First-principles data

When Al4As3Sb in #156 is calculated with HSE06@PBE, the calculated lowest direct band-gap energy E_dir is 1.250 eV.
We ran CHGNet 0.3.0 (machine-learned potential) on ScInAl2N4 in #156 (-1% equibiaxial strain in (10-10)) and found that its V/N is 12.8 Å³/atom.